DFT results

| compound | space group | case | method | remark | result |
|---|---|---|---|---|---|
| glassy InGaZnO4 | - | O atom (bonded to 1 In, 1 Ga and 1 Zn; 3.02 Å from the defect) at interstitial H (charge -1; as H on metal; nearest metals Zn at 1.7 Å, In at 2.1 Å, Zn at 2.9 Å, Ga at 3.0 Å and In at 3.2 Å) | r²SCAN | not checked against measurements; a learned potential made the glass; usually not the lowest form at this charge; includes a lasting rearrangement of the glass; without the cell's charged background, about 0.2 eV higher per unit of positive charge; with the core hole its sign may differ | initial-state chemical shift of the O 1s binding energy from its mean in the defect-free film -0.54 eV; initial-state O 1s core-level binding energy shift relative to the same atom in the defect-free structure -0.12 eV |
| additional C atom in a-Ta2N | - | in one cell, at the most stable site, with nearby atoms Ta 2.11, Ta 2.17, Ta 2.21, Ta 2.28, Ta 2.33, Ta 2.51 Å away, without zero-point energy | r²SCAN | not checked against measurements; a learned potential made the glass | solution energy at the most stable site (per atom, from diamond) -1.65 eV |
| SiO2 (amorphous, 4.1 surface OH per nm²) | - | C atom (in C5H5Hf; bonded to H, 2 C and Hf; one of 5 alike) of the adsorbed product of the step O-H* + (O)2Hf(C5H5)(NMe2)* → (O)3Hf(C5H5)* + HNMe2 (earlier: HfCp(NMe2)3 binds at O-H and loses NMe2 as HNMe2, then the grafted group loses NMe2 as HNMe2 to another O-H), 0.69 nm⁻² coverage | PBEsol ΔSCF on r²SCAN+rVV10 geometries | not checked against measurements; one small patch, and a learned potential made the glass; the surface is metastable, as it has a lower form; the product may have lower forms | C 1s binding energy shift relative to C bonded to H, 2 C and Hf in gas-phase HfCp(NMe2)3 0.67 eV |
| reaction Ru(cod)(CO)3(g) + 2 chd(g) → Ru(s) + 10/3 C6H6(g) + 3 CO(g) + 4 H2(g) | - | chd: 1,3-cyclohexadiene, cod: 1,5-cyclooctadiene | r²SCAN+rVV10//rev-vdW-DF2 | this method missed its lab check, putting depositions too far uphill | reaction energy (electronic) 2.99 eV; reaction Gibbs energy at 200 °C with all gaseous species at partial pressures of 1 bar -2.72 eV; reaction Gibbs energy at 300 °C with all gaseous species at partial pressures of 1 bar -3.69 eV; reaction Gibbs energy at 400 °C with all gaseous species at partial pressures of 1 bar -4.67 eV |
| bond scission in a free AlCl(PH3) molecule to form AlCl and PH3 | - | - | ωB97M-V//ωB97X-D3(BJ) | not checked against measurements | bond dissociation energy D_0 0.09 eV |
| a-TiO2 with an OH site density of 4.1 sites/nm² | - | reaction O-H* + Mo(NMe2)4 → O-Mo(NMe2)3* + HNMe2 (Mo(NMe2)4 = tetrakis(dimethylamido)molybdenum), 1.46 nm² surface unit cell, gas-phase pressure of 10 Pa | transition-state theory on optB88-vdW//r²SCAN+rVV10 | r2SCAN+rVV10 missed its lab check on sticking probabilities; a lower path may exist; one patch of a glass that a learned potential made | common logarithm of the rate coefficient for the reverse process (per second) at 250 °C 5.4; log10 of the fraction of impinging molecules that react at 250 °C 0.0 |
| CH3N(CH2)CH3* dissociation into N(CH3)2* and CH2* on the Al-terminated θ-CuAl2(001) surface | - | - | optB88-vdW//rev-vdW-DF2 | not checked against measurements | surface reaction energy ΔE, each adsorbate in its own cell -0.87 eV |
| Se-site F in free-standing InSe single layer | - | - | rev-vdW-DF2 | its spin or shape changed in this method; such values missed their lab check | trap level E_t − E_v (1+/0) 0.98 eV; trap depth E_c − E_t (1+/0) 0.49 eV; ε(+1/0) vs. vacuum -5.18 eV; trap level E_t − E_v (0/1-) 1.48 eV; trap depth E_c − E_t (0/1-) -0.02 eV; ε(0/-1) vs. vacuum -4.68 eV |
| diamond cubic silicon | - | argon interstitial migration, path: the lowest for long-range travel, charge 0 | HSE | a rival form or path lies close; the same calculation in r2SCAN missed its lab check | ΔV_m (> 0 if the migration barrier rises under compression) -0.1 Å^3; strain derivative of the migration barrier for biaxial strain in the (001) plane (tensile positive) 1 meV/%; lower limit over orientations of the slope of hopping barrier versus tensile strain, uniaxial loading along [110] -77 meV/%; maximum strain derivative of the migration barrier over orientations, uniaxial stress along [110] (tensile strain positive) 78 meV/% |
| zinc-blende Si0.5Ge0.5 | - | hydrogen in an interstitial position (H_i), C_3v configuration, +1 charge state, in the ordered alloy | RPBE at r²SCAN's lattice | - | bond length r(H–Si) at the defect centre (64-site cell, one-point Brillouin-zone sampling) 1.560 Å |
| wurtzite AlN | P63mc | Mg on Al's site, charge 0, spin 1/2, about C3v symmetry, nucleus: Al with 4 N at 1.89 to 1.90 Å, 2.87 Å from the atom with the most spin | DD-PBE0 on HSE06 geometries | rough, as it's sensitive to the k-mesh; the isotropic part lacks core polarization | isotropic hyperfine parameter a for ²⁷Al 8.12 MHz; axial hyperfine coupling constant b of ²⁷Al with A∥ = a + 2b 0.43 MHz |
| amorphous In-Ga-Zn oxide (In:Ga:Zn = 3:1:1) | - | O atom (bonded to 2 In and 1 Ga; 3.29 Å from the defect) at interstitial H (charge +1; as a hydroxyl; nearest metals In at 2.4 Å, In at 2.8 Å, Zn at 2.8 Å, In at 2.8 Å and In at 2.9 Å) | LAK on r²SCAN geometries | such values missed their lab check; a learned potential made the glass | ¹⁷O quadrupolar coupling constant C_Q 4.69 MHz |
| hydroxylated (001)-oriented monoclinic HfO2 surface with 7.6 × 10¹⁴ bridging OH/cm² | - | band of the antisymmetric Hf-O stretch of O bonded to three Hf (mixed with the bend of OH bonded to three Hf; skeletal bend at Hf bonded to six O; the highest in wavenumber of 3 such; one mode per cell) at the reacting site after the step O-H* + HfCl4 → O-HfCl3* + HCl, 1.1 nm² surface cell | GGA-PBEsol | the product may have lower forms | ⟨d⟩ of the stretching bonds 2.097 Å |
| Ni(acac)2* + H* → Ni(acac)* + Hacac* on Ni(111) | - | Hacac: acetylacetone (enol), acac: acetylacetonate | harmonic transition-state theory on rev-vdW-DF2 | this method missed its lab check on barriers; close to its periodic image, so may depend on the cell's size; the saddle is only one stage's, and another may be higher; DFT didn't follow the whole path | log10 of the forward rate constant in s⁻¹ at 200 °C, per site at unit coverages 0.7; log10 of the forward rate constant in s⁻¹ at 300 °C, per site at unit coverages 3.1; log10 of the forward rate constant in s⁻¹ at 400 °C, per site at unit coverages 4.9; 300 °C reverse rate constant per site at unit coverages, log10(k/s⁻¹) 8.8 |
| pristine (10-10) facet of β-phase Si3N4 | - | etch step Br2(g) → Br (on 1 N) + Br (on 1 Si), with the surface's N-Si parted (Br2 breaking its Br-Br bond), cell area 1.32 nm² | r²SCAN+rVV10 | not checked against measurements | E(product) − E(separated reactants) -3.47 eV |
| the aqueous cleavage of the Si-C bond of SiF3-CH2SiH3 (a cluster model of SiC or SiCO) by water | - | 3 further explicit waters, in pure water, an alternative to the lowest path found, associative path | ωB97M-V/C-PCM//B3LYP-D4 | this method missed its lab check | ΔG‡ at 25 °C (maximum rise in G from the reactants or any prior minimum) 159.1 kJ/mol |
| parallel bilayer of MoSe2 with its upper layer shifted 5/12 of the cell's long diagonal from AbA AbA stacking | - | under a vertical pressure of 2 GPa, sites lettered from the bottom, anions in capitals, AbA BcB is at 1/3 | r²SCAN+rVV10 | not checked against measurements | enthalpy relative to AbA BcB stacking 15.27 meV per unit cell; van der Waals gap (distance between facing atomic planes) 3.091 Å; electrostatic potential of the top vacuum region relative to the bottom one -48.6 mV |
| Co(CO)4 surface species on a CoSi2(111) slab with silicon termination | - | - | rev-vdW-DF2 | - | d(Co_ads–Si_surf), shortest 2.44 Å; shortest Co-Co bond length at the adsorbate/surface interface 2.72 Å; d(C_ads–Co_surf), shortest 1.83 Å; d(C_ads–Si_surf), shortest 2.16 Å; d(O_ads–Si_surf), shortest 1.84 Å; longest Co-C bond length in the adsorbate 1.85 Å |
| interstitial H in the subsurface of Al/Ni-terminated NiAl(110) | - | weakest-bound H at 10.0 atoms/nm² (7/cell), most stable subsurface site at depth ≤ 2.15 Å, others still adsorbed | BEEF-vdW on rescaled rev-vdW-DF2 geometries | the same calculation in rev-vdW-DF2 missed its lab check on pure metals | energy relative to adsorbed H 0.69 eV |
| amorphous In-Ga-Zn-O (In:Ga:Zn = 1:1:2) | - | O atom (bonded to 1 In, 1 Ga and 1 Zn; 3.31 Å from the defect) at interstitial H (charge +1; as a hydroxyl; nearest metals Ga at 2.4 Å, Zn at 2.5 Å, Ga at 3.2 Å, In at 3.3 Å and In at 3.6 Å) | HSE06 on r²SCAN geometries | such values missed their lab check; a learned potential made the glass | ¹⁷O quadrupolar coupling constant C_Q 4.71 MHz |
| D022 Al3V(112) with a flat, clean surface | - | primitive surface cell | r²SCAN + Boltzmann transport | this method missed its lab check on pure metals | 1 - p (0 for a specular surface) 0.621; surface-scattering contribution to the resistivity–thickness product per surface, thick-film limit, averaged over current directions 114.64 μΩ cm nm; thickness-normalized surface resistivity contribution, Δρ·t per surface, thick film, [11-1] current direction 139.31 μΩ cm nm; thickness-normalized surface resistivity contribution, Δρ·t per surface, thick film, [1-10] current direction 90.56 μΩ cm nm; diffuse scattering fraction 1 - p before relaxation (0 for specular scattering) 0.596; resistivity increase due to surface scattering times film thickness, per surface, for thick films with specularity set to zero 184.58 μΩ cm nm |
| an isolated pair of neutral Rh and Hf atoms | - | lowest electronic state found, head-on collision, by centre-of-mass energy | scalar-relativistic r²SCAN | not checked against measurements; lacks spin-orbit coupling, which matters here | closest-approach distance at 1 eV 1.657 Å; closest-approach distance at 3 eV 1.616 Å; closest-approach distance at 10 eV 1.514 Å; closest-approach distance at 30 eV 1.362 Å; closest-approach distance at 100 eV 1.146 Å |